formula; space group; system; theory; result
rhombohedral KNbO3; R3m; -2% biaxial strain in the (0001) plane; LAK; "energy relative to the unstrained cell 10.55 meV/atom; mean in-plane stress, positive in tension -5.934 GPa"
tetragonal YC2; I4/mmm; -1% uniaxial strain along [110]; CHGNet 0.3.0 (machine-learned potential); "energy relative to the unstrained cell 0.600 meV/atom; uniaxial stress, positive in tension -1.438 GPa"
CdHgSTe; Pmm2; (001)-plane biaxial strain: +1.6%; DFT-PBEsol; "energy relative to the unstrained cell 1.920 meV/atom; mean in-plane stress, positive in tension 0.649 GPa"
KHS; P21/m; -2.4% biaxial strain in the (001) plane; PBEsol+D3; "energy relative to the unstrained cell 3.855 meV/atom; mean in-plane stress, positive in tension -1.165 GPa"
KLaTi2O6 (potassium lanthanum titanium oxide); C2/m; ε_[010] = -2%, uniaxial; DFT-PBEsol; "energy relative to the unstrained cell 3.190 meV/atom; uniaxial stress, positive in tension -3.079 GPa"
WAlS4 (tungsten aluminum sulfide); Cmmm; +5.4% [100]/[001] shear strain; MACE-MPA-0 (machine-learned potential); "energy relative to the unstrained cell 9.661 meV/atom; shear stress 2.985 GPa"
In2Ga2As3Sb; P3m1; (0001)-plane biaxial strain: +1%; DFT (LDA); "energy relative to the unstrained cell 2.029 meV/atom; mean in-plane stress, positive in tension 1.204 GPa"
ZrGeO4; I4_1/amd; (001)-plane biaxial strain: -0.5%; DFT-PBEsol; "energy relative to the unstrained cell 0.634 meV/atom; mean in-plane stress, positive in tension -1.735 GPa"